Sc₅AuAl₄ (101) surface (P4/mmm), d_slab = 9.9 Å by r2SCAN+SOC → density of states within about 0.2 eV of the Fermi level 0.715 states/eV per atom
LaPdSb2 (P4/nmm), (100) surface, 6.7 Å film by HSEsol → density of states within about 0.2 eV of the Fermi level 0.581 states/eV per atom